formula & case & functional & remark & Voronoi atomic spin population ρ [electrons] \\
\hline
c-silicon & interstitial hafnium, charge 0, spin 1, about C3v symmetry, nucleus: Si with 4 Si at 2.33 to 2.48 Å and 1 Hf at 2.82 Å, 2.82 Å from the atom with the most spin, mean of 3 alike & PBEsol on HSE06 geometries & the ground state is unsure; sensitive to the k-mesh & 0.060 \\